Calculated properties

HSE run on diamond cubic silicon in Fd-3m, interstitial chlorine, defect charge of +1 (remark: from a small supercell, whose images affect the defect strongly; rough, as an atom is too loosely held to be harmonic) finished: smallest eigenvalue of the on-site force-constant matrix of Cl = 0.9 eV/Å², on-site IFC of Cl (intermediate axis) = 7.1 eV/Å², on-site force constant of Cl along the stiffest direction = 22.1 eV/Å²
HSE run on wurtzite AlN in P63mc, Cl on N's site, neutral, Cl relaxed off the site finished: smallest eigenvalue of the on-site force-constant matrix of Cl = 7.4 eV/Å², on-site IFC of Cl (intermediate axis) = 7.4 eV/Å², on-site force constant of Cl along the stiffest direction = 25.1 eV/Å²
GGA-PBEsol run on zinc-blende boron phosphide in F-43m, chlorine replacing phosphorus, defect charge of +2 (remark: from a small supercell, whose images affect the defect strongly) finished: on-site IFC of Cl (isotropic) = 6.0 eV/Å²
GGA-PBEsol run on 3C-silicon carbide in F-43m, chlorine replacing carbon, defect charge of +3 (remark: from a small supercell, whose images affect the defect strongly) finished: on-site IFC of Cl (isotropic) = 10.3 eV/Å²